{"formula": "Ga-Zn-O in the amorphous phase (Ga:Zn at. ratio 1:1)", "case": "O atom (bonded to 1 Ga and 2 Zn; 3.97 Å from the defect) at interstitial H (charge +1; as a hydroxyl; nearest metals Zn at 2.4 Å, Ga at 2.4 Å, Zn at 2.4 Å, Ga at 2.6 Å and Zn at 3.0 Å)", "xc": "r²SCAN", "remark": "not checked against measurements; a learned potential made the glass; without the cell's charged background, about 0.2 eV higher per unit of positive charge; with the core hole its sign may differ", "O 1s binding energy shift in the initial-state approximation, relative to the O mean in the pristine film [eV]": -0.23, "initial-state ΔBE(O 1s) vs. the same atom without the defect [eV]": 0.16}